BiTeI (P3m1), sheet, 3 layers; r²SCAN+D3(BJ); ⟨d_NN⟩: 3.117 Å; vertical height h between the lowest and highest atoms: 17.93 Å; average interlayer distance d: 7.071 Å
6H-ZnS, (10-10) surface, 4.4 Å film; PBE; calculated direct gap E_g,dir: 0.722 eV [measured: bulk ZnS (6H, P63mc): band gap 3.84 eV]
HfSi2 (C2/c), Bi substituting for Si (next to 4 Hf and 4 Si), 1 in 20; PBEsol; unit cell dimension a: 3.696 Å; unit-cell edge length b: 14.48 Å; unit-cell parameter c: 3.667 Å; average nearest-neighbor distance at the 8-coordinate dopant site: 2.827 Å; ΔV_atom/V_atom: 2.908 %
GaAlNP (P3m1), neutral Cu interstitial, 36-atom cell, from the pure elements; MACE-MPA-0 (machine-learned potential); formation energy E_f: 1.78 eV
Re2RuPtSi2 (No. 31), neutral Si vacancy (V_Si) (next to 3 Pt, 5 Re and 1 Ru), 24-atom cell, from the pure elements; vdW-DF2 (remark: doubtful: it includes the strain energy of another functional's geometry); formation energy E_f: 0.28 eV
Al3As2Sb (No. 156), (11-20) surface, 8.3 Å film; r2SCAN; surface energy per unit area: 0.70 J m-2
Nb, substitutional Mn (Mn_Nb), 12.5% Mn; PBE; N(E) within ~0.4 eV of E_F: 1.210 states/eV per atom
LiInBr2I2 (No. 10), two-dimensional (2D) nanosheet, 2 layers; PBE+D3(BJ); cleaving energy: 0.23 J m-2